Compound; Space group; Case; Functional; Result
WPt5; R32; neutral W vacancy, 24-atom cell; r²SCAN; "mean outward displacement of first-shell atoms from the defect site 0.008 Å; maximum displacement of a host atom from its unrelaxed position 0.043 Å"
Cd2GeSiP4; I-4; -; r²SCAN; "directionally averaged hole effective mass (harmonic mean) 0.270 m_e; polycrystalline shear modulus in the Voigt-Reuss-Hill approximation 41.06 GPa; E_VRH 104.9 GPa; elastic tensor component C11 120.5 GPa; elastic tensor component C12 56.33 GPa; elastic tensor component C13 62.65 GPa"
filled skutterudite Fe₄EuP₁₂; -; Cr at the Fe position (Cr_{Fe}), 1 out of 8; OFR2; "density of electronic states g(E) within roughly 0.4 eV on either side of the Fermi level 0.533 states/eV per atom; electron spin polarization in an energy window around E_F 40.01 %; total spin moment per cell 15.02 Bohr magnetons; highest spin moment of any atom 6.190 Bohr magnetons"
ordered Sn₀.₅Ge₀.₅O; P4/nmm, No. 129; neutral Ge interstitial (Geᵢ), supercell size: 32 atoms; HSE06; theoretical energy of the lowest unoccupied state relative to the highest occupied state 0.000 eV